DFT results

[r²SCAN+SOC] α-Ta2C (P-3m1), +1.6% biaxial strain in the (11-20) plane (remark: doubtful): mean Fermi velocity = 3.678 10⁵ m/s
[r²SCAN-L] SrLa (P-3m1), keeping the CaLa lattice (remark: doubtful): mean Fermi velocity = 2.000 10⁵ m/s
[MS-B86bl] TiRhPtAu (Pmmm): mean Fermi velocity = 3.115 10⁵ m/s
[optPBE-vdW] InSn (P4/mmm) (remark: doubtful): mean Fermi velocity = 9.729 10⁵ m/s
[LAK] L12 AgCu3 (Pm-3m), on the lattice of PdCu3 (remark: doubtful): mean Fermi velocity = 9.579 10⁵ m/s
[TM] B2 FeSi: mean Fermi velocity = 1.577 10⁵ m/s
[LDA] Mg₂PdAg (P4/mmm) (remark: doubtful): mean Fermi velocity = 9.140 10⁵ m/s
[PBEsol] BaCuAs₂ (R-3m) (remark: doubtful): mean Fermi velocity = 5.018 10⁵ m/s
[N12] BaIrTe (P-6m2) (remark: doubtful): mean Fermi velocity = 3.553 10⁵ m/s
[MN12-SX] L1₂-ordered Pd₃Ag, under biaxial strain of -1.5% in the (001) plane (remark: doubtful): mean Fermi velocity = 6.434 10⁵ m/s
[HISS] Pd₃Cd (Pm-3m) (remark: doubtful): mean Fermi velocity = 4.713 10⁵ m/s
[r²SCAN] NiPt (Pm-3m) (remark: doubtful): mean Fermi velocity = 3.238 10⁵ m/s
[HSE06] Ti₃Au (I4/mmm), keeping the Ti₃Cu lattice (remark: doubtful): mean Fermi velocity = 2.590 10⁵ m/s
[r²SCAN+SOC] Ti₂S (P-3m1), keeping the Zr₂S lattice (remark: doubtful): mean Fermi velocity = 1.987 10⁵ m/s
[PBEsol] ZrGa₂ (P6/mmm), +3% [0001]/[11-20] shear strain (remark: doubtful): mean Fermi velocity = 4.768 10⁵ m/s
[HSEsol] SnAs₃ (Pmm2) (remark: doubtful): mean Fermi velocity = 9.188 10⁵ m/s
[LDA] Au₃Li (P4/mmm) (remark: doubtful): mean Fermi velocity = 9.905 10⁵ m/s
[r²SCAN+D3(BJ)] Ba₂SrMg (P4/mmm), keeping the Ba₂SrZn lattice (remark: doubtful): mean Fermi velocity = 2.508 10⁵ m/s
[optB88-vdW] CuGaSe2 (P3m1), on the lattice of CuInSe2 (remark: doubtful): mean Fermi velocity = 2.468 10⁵ m/s
[HSE06] Au2PdIn (I-4m2) (remark: doubtful): mean Fermi velocity = 11.04 10⁵ m/s
[optPBE-vdW] In (R-3m) (remark: doubtful): mean Fermi velocity = 10.20 10⁵ m/s
[WC] MnAu2 (I4/mmm) (remark: doubtful): mean Fermi velocity = 7.816 10⁵ m/s
[r²SCAN] Er2PdAg (P4/mmm) (remark: doubtful): mean Fermi velocity = 1.782 10⁵ m/s
[MS2] HfGe (Cmcm) (remark: doubtful): mean Fermi velocity = 4.862 10⁵ m/s